Simulation summary

[r²SCAN+rVV10] pristine β-Ga2O3(010), surface Ga atom (bonded to 5 O, and to F of the adsorbate; 1.6 Å below the adsorbate-free surface's top heavy atom) beside reacted NF3 (split into NO (with O from the slab, with no bond to the surface) and 3 × F (on Ga)), coverage 0.73 × 10¹⁴ cm⁻² (remark: the surface is metastable, as it has a lower form; other products may be lower): shortest Ga-O bond distance = 1.90 Å, longest Ga–O bond length = 2.10 Å, Ga–F bond length to the adsorbate = 2.18 Å